Computed values

Crystal	Functional	Remark	Theoretical band gap [eV]
M-type LuTaO4	GGA-PBE	doubtful	4.05